Computed values

beta-sodium titanium pyrophosphate; r2SCAN+U; gap slope with pressure: -4.3 meV/GPa; theoretical gap slope with log volume: 0.30 eV; theoretical least direct gap slope with log volume: 0.15 eV; log moment slope with log volume: 0.06; hydrostatic bulk modulus: 68.9 GPa
Y6Bi2AsTe3 (C2/m); r2SCAN+rVV10; elastic constant (C44): 70.5 GPa; elastic constant (C55): 31.4 GPa; elastic constant (C66): 28.3 GPa; elastic constant (C15): 15.0 GPa; elastic constant (C25): -8.4 GPa; elastic constant (C35): -6.4 GPa
Na2Fe(SO4)2·4H2O (P2_1/c); r2SCAN+U; elastic constant (C44): 20.8 GPa; elastic constant (C55): 20.6 GPa; elastic constant (C66): 26.6 GPa; elastic constant (C15): -0.6 GPa; elastic constant (C25): -0.2 GPa; elastic constant (C35): 2.1 GPa
LaY4Se5 (C2/m); r²SCAN; unscreened plasma energy of free electrons: 4.96 eV; least unscreened plasma energy over polarisations: 4.69 eV; lowest plasmon: 2.71 eV; width of clear window above plasmon: 0.00 eV; plasmonic quality −ε1/ε2 at 633 nm: 1.6; sunlight absorbed by an opaque piece: 33 %
Rb2Na4P6O18·6H2O (P-1); r²SCAN; mean Bader charge (Rb): 0.91 e; mean Bader charge (Na): 0.90 e; mean Bader charge (H): 0.62 e; mean Bader charge (P): 3.85 e; mean Bader charge (O): -1.50 e
K2Li2ThO4 (C2/m); r²SCAN; theoretical least direct gap with spin-orbit coupling: 4.29 eV
RbNp2Cl6 (P-1); r2SCAN+rVV10; theoretical band gap: 1.28 eV
Bi2CoFeO6 (P4mm); r2SCAN+U; energy above hull: 34 meV/atom; density: 7.91 g/cm³; formation energy with spin-orbit coupling: -1.297 eV/atom